r2SCAN predicts that GaLa₂KO₅ (space group I4/mcm, no. 140) has an electron mass (in the ab plane) of 1.1 m_e and an electron mass (along c) of 14 m_e.
r2SCAN predicts that PtSr (space group Pnma, no. 62) has a plasma frequency of 0.79 eV, a rms Fermi velocity of 2.81 ×10⁵ m/s, a resistivity times mean free path of 263 ×10⁻¹⁶ Ω m², a lowest plasma frequency of 0.76 eV, a highest plasma frequency of 0.81 eV and a resistivity times mean free path along best axis of 208 ×10⁻¹⁶ Ω m².
r2SCAN gives ScCuZn (space group Amm2) a formation energy of -0.3 eV per atom.
r2SCAN shifted to the HSE06 gap with spin–orbit coupling gives Bi₂Ba₄O (space group P2₁/m, no. 11) a refractive index at long wavelengths of 3.18, an electronic permittivity of 10.1, a refractive index at 589 nm of 3.33, a birefringence at long wavelengths of 0.130, a birefringence at 589 nm of 0.113 and an onset of direct absorption at 1 per μm of 0.86 eV.
r2SCAN+rVV10 predicts that InRb₃Cs₂Br₆ (space group C2/m, no. 12) has an electrons per atom (filled shells, In 5p) of 0.8, an electrons per atom (filled shells, Br 4p) of 5.7 and a band centre from the valence band top (filled shells, Br 4p) of -1.48 eV.
r2SCAN predicts that GaRh₄Cr₃ (space group I4/mmm, no. 139) has a plasma frequency of 3.51 eV, a rms Fermi velocity of 2.48 ×10⁵ m/s, a resistivity times mean free path of 12.5 ×10⁻¹⁶ Ω m², a lowest plasma frequency of 2.70 eV, a highest plasma frequency of 3.85 eV and a resistivity times mean free path along best axis of 10.5 ×10⁻¹⁶ Ω m².
r2SCAN predicts that Tl₅Tb₃ (space group Cmcm, no. 63) has a unscreened plasma energy of free electrons of 3.20 eV, a least unscreened plasma energy over polarisations of 3.03 eV, a lowest plasmon of 11.28 eV, a plasmonic quality −ε1/ε2 at 633 nm of 0.25, a sunlight absorbed by an opaque piece of 38 % and a daylight through a 10 nm film of 22 %.
r2SCAN gives GaCu₁₁La (space group C2/m, no. 12) a quadrupole coupling size (Ga) of 19.5 MHz and a highest NQR line (Ga) of 10.4 MHz.
r2SCAN gives Ga₃CuCa₃ (space group C2/m, no. 12) a states at the Fermi level of 0.64 per eV per atom.
r2SCAN+rVV10 gives AgCa₃P (space group Pnma, no. 62) a volume of 27 Å³ per atom.
r2SCAN gives SnAu₉ (space group C2/m, no. 12) a reflectance (450 nm) of 56 %, a reflectance (550 nm) of 67 %, a reflectance (633 nm) of 80 % and a reflectance (650 nm) of 81 %.
r2SCAN gives Fe₂Mn (space group C2/m, no. 12) a mean Bader basin volume (Mn) of 12.3 Å³ and a mean Bader basin volume (Fe) of 12.3 Å³.